Compound	Symmetry	Method	Result
NaCuInBr6	C2	r2SCAN+rVV10	net magnetization 0.00 μB/atom
Zr₅Sb₄	P6₃/mcm	r2SCAN	mean net atomic charge of Zr from Bader analysis 1.14 e; mean net atomic charge of Sb from Bader analysis -1.43 e
GdBiV₂O₈	I4̄m2	r2SCAN	on-site magnetic moment m_Gd 6.88 μB
Cs₂(SH)Cl	P4/nmm	r2SCAN+rVV10	hole effective mass mh* in the (001) plane 6.1 mₑ; hole eff. mass (c direction) 8.4 mₑ
Sc₄PS₃	I4/mmm	r2SCAN	imaginary part of the interband dielectric function at 0.5 eV 66; imaginary part of the interband dielectric function at 0.75 eV 14; imaginary part of the interband dielectric function at 1 eV 4.8; imaginary part of the interband dielectric function at 1.25 eV 2.5; imaginary part of the interband dielectric function at 1.5 eV 1.9; imaginary part of the interband dielectric function at 2 eV 1.7
Y₆NS₅	C2/m	r2SCAN	T_vis of a 10 nm film 73 %; width of the hyperbolic region 0.00 eV; interband ε2 averaged over 800–2500 nm 25
EuPd₂Al₃	P6/mmm	r2SCAN	slope of ln(magnetic moment) vs. ln(volume) 0.05; hydrostatic bulk modulus 104 GPa
BaSn(SO4)2	P-3	r2SCAN	barium 5p occupation number per atom 6.0; centre of gravity of the occupied Ba 5p states with respect to the top of the valence band -11.13 eV; tin 5s occupation number per atom 1.9; centre of gravity of the occupied Sn 5s states with respect to the top of the valence band -3.16 eV; tin 5p occupation number per atom 0.8; centre of gravity of the occupied Sn 5p states with respect to the top of the valence band -5.46 eV
BaAg5In7	Imm2	r2SCAN	plasma frequency 4.60 eV; root-mean-square Fermi velocity 8.07 ×10⁵ m/s; ρ0λ product 19.8 ×10⁻¹⁶ Ω m²; ωp,min 4.47 eV; largest principal plasma frequency 4.67 eV; figure of merit ρλ along the optimal transport axis 18.9 ×10⁻¹⁶ Ω m²
Ti₂Zn₃	I4/mmm	r2SCAN	titanium 3d occupation number per atom 3.2; centre of gravity of the occupied Ti 3d states with respect to the Fermi energy -1.54 eV; zinc 3d occupation number per atom 9.9; centre of gravity of the occupied Zn 3d states with respect to the Fermi energy -7.44 eV
C₁₄H₁₉N₃O₃	P2₁	r2SCAN+rVV10	mean net atomic charge of C from Bader analysis 0.37 e; mean net atomic charge of H from Bader analysis 0.14 e; mean net atomic charge of O from Bader analysis -1.28 e; mean net atomic charge of N from Bader analysis -1.33 e
Cs₂BaSrF₆	P2₁/c	r2SCAN	shortest Sr–F bond length 2.41 angstrom; shortest Ba–F bond length 2.57 angstrom; shortest Cs–F bond length 3.00 angstrom
Sc₂HfPd₃	Cmmm	r2SCAN	absorption cross section per particle volume (C_abs/V) for a small sphere immersed in water, 400 to 700 nm 29 μm²/μm³; absorption cross section per particle volume (C_abs/V) for a small sphere immersed in water, 700 to 1350 nm 6.7 μm²/μm³
delafossite EuCuO₂	-	r2SCAN+U	oxygen 2p occupation number per atom 4.9; centre of gravity of the occupied O 2p states with respect to the Fermi energy -3.39 eV
Cs₂Pt(CN)₄Br₂	C2/c	r2SCAN	elastic constant C11 22.2 GPa; elastic constant C12 8.1 GPa; elastic constant C13 1.9 GPa; elastic constant C22 17.0 GPa; elastic constant C23 8.0 GPa; elastic constant C33 16.2 GPa
BaMnO₃ (barium manganite)	P6₃cm	r2SCAN+U	hole effective mass mh* in the (001) plane 5.1 mₑ; hole eff. mass (c direction) 3.3 mₑ